DFT results

PBEsol at r2SCAN's lattice run on rutile germanium dioxide (space group P42/mnm), H_i–N_O pair, charge +1, Cs symmetry finished: H-O bond distance at the defect site = 1.014 Å, H···A distance (A = nearest acceptor faced by the defect H, here O) = 1.814 Å, average distance between the defect N atom and 3 neighboring Ge atoms = 1.902 Å
RPBE at r2SCAN's lattice run on rutile TiO2 (space group P42/mnm), vacancy of Ti next to interstitial H, charge -3, Cs symmetry (remark: the perfect host has unstable modes in r2SCAN) finished: H-O bond distance at the defect site = 0.978 Å, H···A distance (A = nearest acceptor faced by the defect H, here O) = 2.135 Å